r2SCAN+rVV10 gives La4IrTe2Se (P2/m, #10) a nearest neighbours (La–Ir) of 2.87 Å, a nearest neighbours (La–Se) of 3.04 Å and a nearest neighbours (La–Te) of 3.20 Å.

r2SCAN meta-GGA predicts that Ho2CF2 (P-3m1, #164) has a nearest neighbours (Ho–F) of 2.36 Å and a nearest neighbours (Ho–C) of 2.49 Å.